First-principles data

* SnGe$_7$Si$_4$ [Pm, monoclinic]: r2SCAN cell parameter a 6.933 Å, lattice parameter b 4.005 Å, unit-cell parameter c 9.807 Å
* Al3PAsSb [C2221]: r2SCAN cell parameter a 5.785 Å, lattice parameter b 17.24 Å, unit-cell parameter c 5.773 Å, ρ$_{calc}$ 3.560 g/cm³, average nearest-neighbour interatomic distance 2.445 Å, separation of the closest pair of atoms 2.389 Å
* CdHg$_3$Te$_4$ (cadmium mercury telluride) [Pmn2$_1$, orthorhombic], substitutional antimony on the tellurium site (Sb$_{\mathrm{Te}}$) (site 2 of 3), substitution level 1/16: r2SCAN cell parameter a 9.233 Å, lattice parameter b 8.018 Å, unit-cell parameter c 7.637 Å, doped-site bond distance d$_{avg}$, averaged over the 4 nearest neighbours 2.738 Å, volume change per atom -0.417 %
* KAuHgS$_2$ (potassium gold mercury sulfide) [P$\bar{1}$, triclinic]: PBEsol cell parameter a 5.468 Å, lattice parameter b 6.706 Å, unit-cell parameter c 7.312 Å
* RbCrSe$_2$ (rubidium chromium selenide) [P$\bar{3}$m1, trigonal]: r2SCAN cell parameter a 3.845 Å, unit-cell parameter c 7.813 Å
* Sr$_2$AgO$_2$Br [R$\bar{3}$m, rhombohedral]: r2SCAN cell parameter a 4.012 Å, unit-cell parameter c 29.92 Å
* ScAgSnS$_4$ (scandium silver tin sulfide) [Imma, orthorhombic]: PBEsol cell parameter a 7.472 Å, lattice parameter b 7.586 Å, unit-cell parameter c 10.68 Å, ρ$_{calc}$ 4.384 g/cm³, average nearest-neighbour interatomic distance 2.490 Å, average distance between Ag and its 4 nearest neighbours 2.466 Å
* Ti4VAl2C3 [R-3m]: r2SCAN cell parameter a 3.041 Å, unit-cell parameter c 47.89 Å
* disodium peroxide [Cmce, orthorhombic]: r2SCAN cell parameter a 5.969 Å, lattice parameter b 6.145 Å, unit-cell parameter c 5.552 Å
* U-Pt-In compound U$_2$Pt$_2$In [P4/mbm, tetragonal], substitutional cadmium on the indium site (Cd$_{\mathrm{In}}$), 16.7% Cd doping: PBEsol (remark: not the ground state) cell parameter a 7.693 Å, unit-cell parameter c 3.569 Å, doped-site bond distance d$_{avg}$, averaged over the 14 nearest neighbours 3.288 Å, volume change per atom -0.102 %
* Cs2Te3 [Immm], Se substituting for Te (4-fold site), 1 in 21: HSE06 (remark: doubtful: the cells may differ in a second way, such as a distortion that only some of them made, so their differences needn't come from the stated change) cell parameter a 4.500 Å, lattice parameter b 8.949 Å, unit-cell parameter c 11.16 Å, doped-site bond distance d$_{avg}$, averaged over the 4 nearest neighbours 2.886 Å, volume change per atom 1.601 %
* calcium triphosphide, thin (110)-oriented layer, with a thickness of about 11 Å: PBEsol cell parameter a 5.441 Å, lattice parameter b 5.582 Å, average nearest-neighbour interatomic distance 2.351 Å, geometric thickness (center to center of the outermost atoms) 9.357 Å
* delafossite silver indium oxide, substitutional lithium on the silver site (Li$_{\mathrm{Ag}}$), substitution level 1/7: r2SCAN cell parameter a 3.288 Å, unit-cell parameter c 18.72 Å, doped-site bond distance d$_{avg}$, averaged over the 2 nearest neighbours 1.899 Å, volume change per atom -0.976 %
* TaSe$_4$ (tantalum selenide) [C2/c, monoclinic]: r2SCAN cell parameter a 8.440 Å, lattice parameter b 8.440 Å, unit-cell parameter c 6.432 Å
* BeV$_2$O$_6$ (beryllium vanadium oxide) [C2, monoclinic]: r2SCAN cell parameter a 9.164 Å, lattice parameter b 3.656 Å, unit-cell parameter c 6.300 Å, conventional-cell β 92.61 °
* luzonite Cu$_3$AsS$_4$, substitutional magnesium on the arsenic site (Mg$_{\mathrm{As}}$), substitution level 1/4: PBEsol cell parameter a 5.221 Å, unit-cell parameter c 10.52 Å, doped-site bond distance d$_{avg}$, averaged over the 4 nearest neighbours 2.398 Å, volume change per atom 0.582 %